Simulation summary

Compound; Symmetry; System; Method; Remark; Electron work function [eV]
RuRh5Al6(001) slab; No. 71; t_film = 18.9 Å; r²SCAN; -; 4.8
MnCo8(001) slab; No. 139; t_film = 3.5 Å; GGA-PBEsol; -; 4.6
SrPd2Al(10-10) slab; No. 194; t_film = 11.3 Å; GGA-PBEsol; -; 3.4
Ti3Nb2Ru5(110) slab; No. 123; t_film = 4.3 Å; SOGGA; -; 4.3
Ti5Ru6As; -; (001) film, ~13 Å thick, indexed on the ordered crystal's axes, outermost Ti replaced by Mn; GGA-PBEsol; -; 4.6
Zr8Au(100) slab; No. 139; t_film = 14.3 Å; GGA-PBEsol; -; 3.5
HfTaNb2S8; -; Te_S defect (next to 2 Nb and 1 Ta) in a sheet, 1 in every 24 substituted; rMS-RPBEl; doubtful; 5.3
BaCaAu2(110) slab; No. 225; t_film = 5.3 Å; LDA; doubtful; 1.7
La3AuAg3(100) slab; No. 44; t_film = 9.3 Å; r2SCAN+SOC; -; 3.1
CaFeCoC2(100) slab; No. 119; t_film = 8.5 Å; r2SCAN+rVV10; -; 4.3
La3Au4Sn2(010) slab; No. 12; t_film = 9.4 Å; r²SCAN; -; 3.5
Fe5WSi4(110) slab; No. 123; t_film = 7.7 Å; HSEsol; -; 4.8